Simulation summary

According to mBJ, CsCdP3O6 (space group R3) has a calculated direct band gap of 5.301 eV. According to GW (G0W0@PBE), rutile (titanium dioxide) (+2.4% strain along [001], no Poisson relaxation) has a calculated direct band gap of 2.983 eV. When unstrained TiO2 (rutile, P42/mnm) is measured, the smallest direct gap is 3.2 eV. At the HSE06@PBE level, GeSi5C6 (space group P3m1) (cell parameters taken from SnSi5C6) shows a calculated direct band gap of 4.089 eV. At the B3LYP level, scandium tantalate (space group P-4m2) (P = 10 GPa) shows a calculated direct band gap of 4.955 eV. At the HSE06@PBE level, cristobalite-type BPO4 (space group I-4) (+0.5% uniaxial strain along [100]) shows a calculated direct band gap of 9.754 eV. According to PBE0@PBE, ordered Si0.75Ge0.25O2 (space group Pmmm) (+1% strain applied along the [100] axis) has a calculated direct band gap of 6.764 eV. According to HSE06@PBE, RbKAs2F12 (space group P-1) has a calculated direct band gap of 7.785 eV. At the GGA-PBE level, ZrSi2O6 (space group C222) shows a calculated direct band gap of 5.274 eV.